Computed values

[EAM (force field)] TaW [Cmmm], -3.6% biaxial strain in the (100) plane (remark: without LO-TO splitting): highest Γ-point phonon frequency = 206 1/cm
[DFT-LDA] orthorhombic Pd3FeMn2 [Cmmm, no. 65]: net magnetization = 1.8 μB/atom
[GGA-PBE] cubic SnHfSr2O6 [Fm-3m, no. 225]: lowest zone-centre optic mode frequency (negative when imaginary) = -146.9 1/cm
[r2SCAN meta-GGA] InCu7O4 [C2/m], -1% biaxial strain in the (001) plane: lowest zone-centre optic mode frequency (negative when imaginary) = 33.21 1/cm
[GGA-PBE] rhombohedral Ga5InN6 [R3, no. 146], +1.6% biaxial (11-20) strain at constant perpendicular cell length: mean NN distance = 2.001 Å, shortest In–neighbor distance in the first coordination shell = 2.162 Å, largest In–ligand distance in the first coordination shell = 2.170 Å
[GGA-PBEsol] ReMoSe4, nanosheet, -1.6% in-plane uniaxial strain perpendicular to the shortest lattice vector: work function φ = 4.3 eV
[GGA-PBE] cubic SnNi4V4Si3 [P-43m, no. 215]: cell volume per atom = 15 Å^3/atom
[GGA-PBEsol] rhombohedral Al2GaInO6 [R3, no. 146]: lattice parameter a = 5.008 Å, length of lattice vector c = 13.56 Å, crystal density = 5.657 g/cm³, mean NN distance = 1.913 Å, shortest O–neighbor distance in the first coordination shell = 1.868 Å, largest O–ligand distance in the first coordination shell = 2.132 Å
[PBE+D3(BJ)] SiCO4 [Cmmm], at 20 GPa: computed energy band gap = 2.1 eV
[GGA-PBEsol] rhombohedral PbSnSTe [R3m, no. 160], with the lattice vectors of HgPbSTe: computed energy band gap = 0.0 eV
[r2SCAN meta-GGA] monoclinic Al5In3As8 [Cm, no. 8] (remark: doubtful: it includes the strain energy of another functional's geometry): ΔH_f = -0.5 eV atom⁻¹
[r2SCAN meta-GGA] D019 AlZr3: ΔH_f = -0.3 eV atom⁻¹